Computed values

β-Si3N4(0001) with NH2 and NH coverages of 6.0 and 6.0 nm⁻², band of the N-H stretch of hydrogen-bonded NH bonded to two Si (the lower in wavenumber of 2 such; one mode per cell) at the reacting site before the step N-H* + N-Hf(NH2)3* → (N)2Hf(NH2)2* + NH3 (earlier: HfCl4 binds at N-H and loses Cl as HCl, then NH3 replaces the grafted group's Cl with NH2, releasing HCl (three times)), 1.5 nm² cell by rev-vdW-DF2 (remark: not checked against measurements) => infrared intensity (per cell, field normal to the surface) 43 km/mol